Simulation summary

compound  functional  remark  barrier height from the adsorbed reactant to the transition state [eV]
the reaction AlH(N(CH3)3)* → AlH* + N(CH3)3* on Al-terminated γ-TiAl(110)  r²SCAN+rVV10//rev-vdW-DF2  the same calculation in rev-vdW-DF2 missed its lab check; the slab's lower magnetic state isn't used  0.49
SiClI(ads) → SiI(ads) + Cl(ads) on Si-terminated NiSi2(111)  r²SCAN+rVV10//rev-vdW-DF2  the same calculation in rev-vdW-DF2 missed its lab check  0.22